Computed values

NbSbO5 in C2/c was studied in HSE, where its theoretical E_gap equals 3.9 eV.

BaZnPb in P63/mmc was studied in r2SCAN+rVV10, where its formation energy equals -0.5 eV per atom.

Within HSE, Zn3SeS2 in Cc is found to have a theoretical E_g^dir of 2.99 eV.

Within Meep, on PBEsol, Pt5Co24 in I-43m (gap: HSE06, wavelength: 193, period: 100, width: 30, height: 150) is found to have a polarization extinction ratio (PER) of the wire grid at 193 nm of 12.6 dB and a pass-axis transmittance of the wire grid at 193 nm of 25 %.

Within HSE, BaSr2OsO8 in P2/m is found to have a theoretical E_g^dir of 1.22 eV.

orthorhombic indium monosulfide was studied in HSEsol, where its high-frequency dielectric constant equals 7.88, its lowest zone-center optical phonon frequency equals 43 cm^-1 and its top of the phonon spectrum at Γ with the LO–TO correction applied equals 348 cm^-1.

Within HSE06, without spin-orbit coupling, monoclinic ScOF in P21/c is found to have a theoretical bandgap of the photodiode absorber of 6.45 eV.

MgMnCl4 in R-3m was studied in Boltzmann equation in r2SCAN+U+rVV10, where its wave-like tunneling fraction of the lattice thermal conductivity at 300 K from the Boltzmann transport equation with r2SCAN+U equals 3.60 % and its r2SCAN+U BTE mode-averaged phonon linewidth normalized by frequency at 300 K equals 2.75 %.

Within GGA-PBEsol, HfCuSiAs in P4/nmm is found to have an incompressibility of 142 GPa.

IrPr6O12 in R-3 was studied in r²SCAN, where its ρ_calc equals 6.90 g/cc and its decomposition energy ΔE_d (compound minus competing phases) equals -7 meV per atom.

Within r²SCAN, Ag3Al in R3 is found to have an unscreened plasma frequency ω_p from the r²SCAN functional of 3.57 eV, an electrical resistivity of a square nanowire 8 nm wide at 300 K (r2SCAN) of 51.4 uOhm cm, a Ziman resistivity ρ_e-ph at T = 77 K (r²SCAN) of 2.82 uOhm cm, a r2SCAN Drude scattering time τ at 300 K of 24.2 fs, a phonon-limited (1/ρ)(dρ/dT) at T = 300 K from r2SCAN of 0.359 % per K and a ratio of the largest to the smallest principal resistivity calculated with r2SCAN of 1.01.

Within r²SCAN, ZnNi2Sc2 in P4/mbm is found to have a net magnetic moment μ of 0.0 μ_B/atom.